Computed values

[r²SCAN] Hf3ZnO [Pm-3m, No. 221]: formation energy = -0.99 eV per atom
[r²SCAN] Sc2CuSi2 [P4/mbm, No. 127]: formation energy = -0.69 eV per atom
[r²SCAN+U] BaTi2O5 (barium dititanate) [Pnma, No. 62]: formation energy = -3.38 eV per atom
[r²SCAN+rVV10] CdGaSbTe [R3m, No. 160]: formation energy = -0.32 eV per atom
[r²SCAN] Sc3NiGe2 [Pnma]: formation energy = -0.84 eV per atom
[r²SCAN] Fe5Co24 [I-43m]: formation energy = -0.01 eV per atom
[r²SCAN] CaGe2O5 [P-1]: formation energy = -2.28 eV per atom
[r²SCAN] Ti8AlC4 [I4/m, No. 87]: formation energy = -0.74 eV per atom
[r²SCAN+U] ScV2O6 [P-1, No. 2]: formation energy = -2.81 eV per atom
[r²SCAN+U] CaVSiO5 [C2/c, No. 15]: formation energy = -3.06 eV per atom
[r²SCAN] Hf5ZnSb3 [P63/mcm, No. 193]: formation energy = -0.57 eV per atom
[r²SCAN] zinc blende beryllium selenide: formation energy = -0.94 eV per atom
[r²SCAN] zinc blende silver fluoride: formation energy = -1.00 eV per atom [lab value: AgF (NaCl type, Fm-3m): formation enthalpy -48.5 kcal/mol (298 K)]
[r²SCAN] KPO3 (potassium metaphosphate) [Pnma, No. 62]: formation energy = -2.44 eV per atom [lab value: KPO3 (monoclinic, P21/c): formation enthalpy -1246 kJ/mol]
[r²SCAN+rVV10] InGeSe3 [R-3, No. 148]: formation energy = -0.52 eV per atom
[r²SCAN] Zr4ZnGa3 [Pmm2, No. 25]: formation energy = -0.60 eV per atom